Computed values

According to WC, barium orthovanadate [R-3m, rhombohedral] (remark: doubtful: it includes the strain energy of another functional's geometry) has an enthalpy of formation of -3.15 eV atom⁻¹.
According to DFT-LDA, Ca3Mg4 [P63/m, hexagonal] (remark: doubtful: it includes the strain energy of another functional's geometry) has an enthalpy of formation of -0.02 eV atom⁻¹.
At the r2SCAN meta-GGA level, MgMnSi [P4/nmm, tetragonal] (remark: doubtful) shows an enthalpy of formation of -0.24 eV atom⁻¹.
At the DFT (PBEsol) level, ordered FeCoPd2As0.5P1.5 [Fmm2, orthorhombic] shows an enthalpy of formation of -0.58 eV atom⁻¹.
According to HSE06 hybrid DFT, CaCu2Si [R-3m, rhombohedral] (remark: doubtful: it includes the strain energy of another functional's geometry) has an enthalpy of formation of -0.29 eV atom⁻¹.
According to HSE06 hybrid DFT, CsPb2Cl5 [Immm] has an enthalpy of formation of -1.47 eV atom⁻¹.
According to MS-B86bl, PbFe2SnO6 [Pmn21] (remark: not the ground state; doubtful: it includes the strain energy of another functional's geometry) has an enthalpy of formation of -1.06 eV atom⁻¹.
According to DFT (PBEsol), TiW3O8 [P2] has an enthalpy of formation of -2.22 eV atom⁻¹.
At the BEEF-vdW level, Hf12Co3Pt [Fm-3, cubic] shows an enthalpy of formation of -0.07 eV atom⁻¹.
According to r2SCAN+SOC, YScSe2 [P-3m1, trigonal] has an enthalpy of formation of -1.89 eV atom⁻¹.
According to HSE06 hybrid DFT, barium orthosilicate [P21/m, monoclinic] has an enthalpy of formation of -3.08 eV atom⁻¹. In experiments on Ba2SiO4 (Pnma), the formation enthalpy is -2287.8 kJ/mol, or -3.3874 eV/atom (298 K).
According to WC, YPd2Au8 [C2/m] (remark: doubtful: it includes the strain energy of another functional's geometry) has an enthalpy of formation of -0.30 eV atom⁻¹.